* gaseous MnCp(CO)2(PH3), name: dicarbonyl(cyclopentadienyl)(phosphine)manganese: binary-encounter-Bethe (BEB) theory on Hartree-Fock orbitals with an ωB97M-V threshold (remark: not checked against measurements; its ionization threshold is unsure) electron collisional ionisation rate coefficient in a Maxwellian plasma with kT_e = 2 eV 8.2e-16 m³/s, electron collisional ionisation rate coefficient in a Maxwellian plasma with kT_e = 3 eV 5.1e-15 m³/s, electron collisional ionisation rate coefficient in a Maxwellian plasma with kT_e = 5 eV 2.9e-14 m³/s, electron collisional ionisation rate coefficient in a Maxwellian plasma with kT_e = 10 eV 1.5e-13 m³/s
* gaseous Al(OH), name: hydroxoaluminium: binary-encounter-Bethe (BEB) theory on G0W0 levels//ωB97X-D3(BJ) (remark: not checked against measurements) electron collisional ionisation rate coefficient in a Maxwellian plasma with kT_e = 2 eV 4e-16 m³/s, electron collisional ionisation rate coefficient in a Maxwellian plasma with kT_e = 3 eV 2.5e-15 m³/s, electron collisional ionisation rate coefficient in a Maxwellian plasma with kT_e = 5 eV 1.3e-14 m³/s, electron collisional ionisation rate coefficient in a Maxwellian plasma with kT_e = 10 eV 5.1e-14 m³/s
* gaseous Ge(OH)(iPr-amd), name: (N,N'-diisopropylacetamidinato)(hydroxo)germanium: binary-encounter-Bethe (BEB) theory on G0W0 levels//ωB97X-D3(BJ) (remark: not checked against measurements) electron collisional ionisation rate coefficient in a Maxwellian plasma with kT_e = 2 eV 1e-15 m³/s, electron collisional ionisation rate coefficient in a Maxwellian plasma with kT_e = 3 eV 7.3e-15 m³/s, electron collisional ionisation rate coefficient in a Maxwellian plasma with kT_e = 5 eV 4.5e-14 m³/s, electron collisional ionisation rate coefficient in a Maxwellian plasma with kT_e = 10 eV 2.3e-13 m³/s
* gaseous SnEt3Cl, name: chlorotriethyltin: binary-encounter-Bethe (BEB) theory on G0W0 levels//ωB97X-D3(BJ) (remark: not checked against measurements) electron collisional ionisation rate coefficient in a Maxwellian plasma with kT_e = 2 eV 6.2e-16 m³/s, electron collisional ionisation rate coefficient in a Maxwellian plasma with kT_e = 3 eV 5.3e-15 m³/s, electron collisional ionisation rate coefficient in a Maxwellian plasma with kT_e = 5 eV 3.6e-14 m³/s, electron collisional ionisation rate coefficient in a Maxwellian plasma with kT_e = 10 eV 1.9e-13 m³/s
* gaseous HNsBu2, name: di-sec-butylamine: binary-encounter-Bethe (BEB) theory on G0W0 levels//ωB97X-D3(BJ) (remark: not checked against measurements) electron collisional ionisation rate coefficient in a Maxwellian plasma with kT_e = 2 eV 5.4e-16 m³/s, electron collisional ionisation rate coefficient in a Maxwellian plasma with kT_e = 3 eV 4.6e-15 m³/s, electron collisional ionisation rate coefficient in a Maxwellian plasma with kT_e = 5 eV 3.2e-14 m³/s, electron collisional ionisation rate coefficient in a Maxwellian plasma with kT_e = 10 eV 1.8e-13 m³/s
* gaseous BBr, name: boron monobromide: binary-encounter-Bethe (BEB) theory on G0W0 levels//ωB97X-D3(BJ) (remark: not checked against measurements) electron collisional ionisation rate coefficient in a Maxwellian plasma with kT_e = 2 eV 2e-16 m³/s, electron collisional ionisation rate coefficient in a Maxwellian plasma with kT_e = 3 eV 1.6e-15 m³/s, electron collisional ionisation rate coefficient in a Maxwellian plasma with kT_e = 5 eV 1e-14 m³/s, electron collisional ionisation rate coefficient in a Maxwellian plasma with kT_e = 10 eV 4.9e-14 m³/s
* gaseous AlFCl2, name: dichlorofluoroaluminium: binary-encounter-Bethe (BEB) theory on G0W0 levels//ωB97X-D3(BJ) (remark: not checked against measurements) electron collisional ionisation rate coefficient in a Maxwellian plasma with kT_e = 2 eV 1e-16 m³/s, electron collisional ionisation rate coefficient in a Maxwellian plasma with kT_e = 3 eV 1.2e-15 m³/s, electron collisional ionisation rate coefficient in a Maxwellian plasma with kT_e = 5 eV 1e-14 m³/s, electron collisional ionisation rate coefficient in a Maxwellian plasma with kT_e = 10 eV 6.1e-14 m³/s
* gaseous W(OMe)4, name: tetramethoxotungsten: binary-encounter-Bethe (BEB) theory on G0W0 levels//ωB97X-D3(BJ) (remark: not checked against measurements) electron collisional ionisation rate coefficient in a Maxwellian plasma with kT_e = 2 eV 1.4e-15 m³/s, electron collisional ionisation rate coefficient in a Maxwellian plasma with kT_e = 3 eV 7.8e-15 m³/s, electron collisional ionisation rate coefficient in a Maxwellian plasma with kT_e = 5 eV 4e-14 m³/s, electron collisional ionisation rate coefficient in a Maxwellian plasma with kT_e = 10 eV 1.9e-13 m³/s
* gaseous CH2=C=O, name: ketene: binary-encounter-Bethe (BEB) theory on G0W0 levels//ωB97X-D3(BJ) (remark: not checked against measurements) electron collisional ionisation rate coefficient in a Maxwellian plasma with kT_e = 2 eV 1.2e-16 m³/s, electron collisional ionisation rate coefficient in a Maxwellian plasma with kT_e = 3 eV 9.5e-16 m³/s, electron collisional ionisation rate coefficient in a Maxwellian plasma with kT_e = 5 eV 6.3e-15 m³/s, electron collisional ionisation rate coefficient in a Maxwellian plasma with kT_e = 10 eV 3.5e-14 m³/s
* gaseous SeMeCl, name: chloro(methyl)selenium: binary-encounter-Bethe (BEB) theory on G0W0 levels//ωB97X-D3(BJ) (remark: not checked against measurements) electron collisional ionisation rate coefficient in a Maxwellian plasma with kT_e = 2 eV 4.4e-16 m³/s, electron collisional ionisation rate coefficient in a Maxwellian plasma with kT_e = 3 eV 3.1e-15 m³/s, electron collisional ionisation rate coefficient in a Maxwellian plasma with kT_e = 5 eV 1.8e-14 m³/s, electron collisional ionisation rate coefficient in a Maxwellian plasma with kT_e = 10 eV 8.7e-14 m³/s
* gaseous BaMe, name: methylbarium: binary-encounter-Bethe (BEB) theory on G0W0 levels//ωB97X-D3(BJ) (remark: not checked against measurements; too low, as an outer core shell is left out) electron collisional ionisation rate coefficient in a Maxwellian plasma with kT_e = 2 eV 7.4e-15 m³/s, electron collisional ionisation rate coefficient in a Maxwellian plasma with kT_e = 3 eV 2.2e-14 m³/s, electron collisional ionisation rate coefficient in a Maxwellian plasma with kT_e = 5 eV 6.2e-14 m³/s, electron collisional ionisation rate coefficient in a Maxwellian plasma with kT_e = 10 eV 1.6e-13 m³/s
* gaseous Ti(SH), name: (sulfanyl)titanium: binary-encounter-Bethe (BEB) theory on G0W0 levels//ωB97X-D3(BJ) (remark: not checked against measurements) electron collisional ionisation rate coefficient in a Maxwellian plasma with kT_e = 2 eV 1.3e-15 m³/s, electron collisional ionisation rate coefficient in a Maxwellian plasma with kT_e = 3 eV 6.4e-15 m³/s, electron collisional ionisation rate coefficient in a Maxwellian plasma with kT_e = 5 eV 2.7e-14 m³/s, electron collisional ionisation rate coefficient in a Maxwellian plasma with kT_e = 10 eV 1e-13 m³/s
* gaseous Zn(OtBu), name: (tert-butoxo)zinc: binary-encounter-Bethe (BEB) theory on G0W0 levels//ωB97X-D3(BJ) (remark: not checked against measurements) electron collisional ionisation rate coefficient in a Maxwellian plasma with kT_e = 2 eV 5e-16 m³/s, electron collisional ionisation rate coefficient in a Maxwellian plasma with kT_e = 3 eV 3.6e-15 m³/s, electron collisional ionisation rate coefficient in a Maxwellian plasma with kT_e = 5 eV 2.2e-14 m³/s, electron collisional ionisation rate coefficient in a Maxwellian plasma with kT_e = 10 eV 1.1e-13 m³/s
* gaseous TeF4, name: tellurium tetrafluoride: binary-encounter-Bethe (BEB) theory on G0W0 levels//ωB97X-D3(BJ) (remark: not checked against measurements) electron collisional ionisation rate coefficient in a Maxwellian plasma with kT_e = 2 eV 2.8e-17 m³/s, electron collisional ionisation rate coefficient in a Maxwellian plasma with kT_e = 3 eV 4.4e-16 m³/s, electron collisional ionisation rate coefficient in a Maxwellian plasma with kT_e = 5 eV 4.8e-15 m³/s, electron collisional ionisation rate coefficient in a Maxwellian plasma with kT_e = 10 eV 3.7e-14 m³/s
* gaseous AsH(NHMe)2, name: bis(methylamino)arsine: binary-encounter-Bethe (BEB) theory on G0W0 levels//ωB97X-D3(BJ) (remark: not checked against measurements) electron collisional ionisation rate coefficient in a Maxwellian plasma with kT_e = 2 eV 5.6e-16 m³/s, electron collisional ionisation rate coefficient in a Maxwellian plasma with kT_e = 3 eV 4e-15 m³/s, electron collisional ionisation rate coefficient in a Maxwellian plasma with kT_e = 5 eV 2.4e-14 m³/s, electron collisional ionisation rate coefficient in a Maxwellian plasma with kT_e = 10 eV 1.2e-13 m³/s
* gaseous MeN=CH2, name: N-methylmethanimine: binary-encounter-Bethe (BEB) theory on G0W0 levels//ωB97X-D3(BJ) (remark: not checked against measurements) electron collisional ionisation rate coefficient in a Maxwellian plasma with kT_e = 2 eV 1.4e-16 m³/s, electron collisional ionisation rate coefficient in a Maxwellian plasma with kT_e = 3 eV 1.3e-15 m³/s, electron collisional ionisation rate coefficient in a Maxwellian plasma with kT_e = 5 eV 8.8e-15 m³/s, electron collisional ionisation rate coefficient in a Maxwellian plasma with kT_e = 10 eV 4.9e-14 m³/s
* gaseous OsO2F, name: fluorodioxoosmium: binary-encounter-Bethe (BEB) theory on G0W0 levels//ωB97X-D3(BJ) (remark: not checked against measurements) electron collisional ionisation rate coefficient in a Maxwellian plasma with kT_e = 2 eV 1.1e-16 m³/s, electron collisional ionisation rate coefficient in a Maxwellian plasma with kT_e = 3 eV 1.1e-15 m³/s, electron collisional ionisation rate coefficient in a Maxwellian plasma with kT_e = 5 eV 8.2e-15 m³/s, electron collisional ionisation rate coefficient in a Maxwellian plasma with kT_e = 10 eV 4.9e-14 m³/s
* gaseous AlF2Br, name: bromodifluoroaluminium: binary-encounter-Bethe (BEB) theory on G0W0 levels//ωB97X-D3(BJ) (remark: not checked against measurements) electron collisional ionisation rate coefficient in a Maxwellian plasma with kT_e = 2 eV 1e-16 m³/s, electron collisional ionisation rate coefficient in a Maxwellian plasma with kT_e = 3 eV 1.1e-15 m³/s, electron collisional ionisation rate coefficient in a Maxwellian plasma with kT_e = 5 eV 8.7e-15 m³/s, electron collisional ionisation rate coefficient in a Maxwellian plasma with kT_e = 10 eV 5.1e-14 m³/s
* gaseous InMe2(NHMe), name: dimethyl(methylamido)indium: binary-encounter-Bethe (BEB) theory on G0W0 levels//ωB97X-D3(BJ) (remark: not checked against measurements) electron collisional ionisation rate coefficient in a Maxwellian plasma with kT_e = 2 eV 6.5e-16 m³/s, electron collisional ionisation rate coefficient in a Maxwellian plasma with kT_e = 3 eV 4.4e-15 m³/s, electron collisional ionisation rate coefficient in a Maxwellian plasma with kT_e = 5 eV 2.6e-14 m³/s, electron collisional ionisation rate coefficient in a Maxwellian plasma with kT_e = 10 eV 1.2e-13 m³/s
* gaseous CoCp(PMe3), name: (cyclopentadienyl)(trimethylphosphine)cobalt: binary-encounter-Bethe (BEB) theory on Hartree-Fock orbitals with an ωB97M-V threshold (remark: not checked against measurements) electron collisional ionisation rate coefficient in a Maxwellian plasma with kT_e = 2 eV 1.5e-15 m³/s, electron collisional ionisation rate coefficient in a Maxwellian plasma with kT_e = 3 eV 7.9e-15 m³/s, electron collisional ionisation rate coefficient in a Maxwellian plasma with kT_e = 5 eV 4e-14 m³/s, electron collisional ionisation rate coefficient in a Maxwellian plasma with kT_e = 10 eV 1.8e-13 m³/s
* gaseous MgCp(NEt2), name: (cyclopentadienyl)(diethylamido)magnesium: binary-encounter-Bethe (BEB) theory on Hartree-Fock orbitals with an ωB97M-V threshold (remark: not checked against measurements) electron collisional ionisation rate coefficient in a Maxwellian plasma with kT_e = 2 eV 1.5e-15 m³/s, electron collisional ionisation rate coefficient in a Maxwellian plasma with kT_e = 3 eV 8.2e-15 m³/s, electron collisional ionisation rate coefficient in a Maxwellian plasma with kT_e = 5 eV 4.3e-14 m³/s, electron collisional ionisation rate coefficient in a Maxwellian plasma with kT_e = 10 eV 2e-13 m³/s
* gaseous Mg(OH), name: hydroxomagnesium: binary-encounter-Bethe (BEB) theory on G0W0 levels//ωB97X-D3(BJ) (remark: not checked against measurements) electron collisional ionisation rate coefficient in a Maxwellian plasma with kT_e = 2 eV 7e-16 m³/s, electron collisional ionisation rate coefficient in a Maxwellian plasma with kT_e = 3 eV 3.6e-15 m³/s, electron collisional ionisation rate coefficient in a Maxwellian plasma with kT_e = 5 eV 1.5e-14 m³/s, electron collisional ionisation rate coefficient in a Maxwellian plasma with kT_e = 10 eV 5.5e-14 m³/s
* gaseous Ni(CO)4, name: tetracarbonylnickel: binary-encounter-Bethe (BEB) theory on G0W0 levels//ωB97X-D3(BJ) (remark: not checked against measurements) electron collisional ionisation rate coefficient in a Maxwellian plasma with kT_e = 2 eV 3.6e-16 m³/s, electron collisional ionisation rate coefficient in a Maxwellian plasma with kT_e = 3 eV 2.4e-15 m³/s, electron collisional ionisation rate coefficient in a Maxwellian plasma with kT_e = 5 eV 1.5e-14 m³/s, electron collisional ionisation rate coefficient in a Maxwellian plasma with kT_e = 10 eV 8.4e-14 m³/s
* gaseous N2, name: nitrogen: binary-encounter-Bethe (BEB) theory on G0W0 levels//ωB97X-D3(BJ) (remark: not checked against measurements) electron collisional ionisation rate coefficient in a Maxwellian plasma with kT_e = 2 eV 5e-18 m³/s, electron collisional ionisation rate coefficient in a Maxwellian plasma with kT_e = 3 eV 1e-16 m³/s, electron collisional ionisation rate coefficient in a Maxwellian plasma with kT_e = 5 eV 1.4e-15 m³/s, electron collisional ionisation rate coefficient in a Maxwellian plasma with kT_e = 10 eV 1.2e-14 m³/s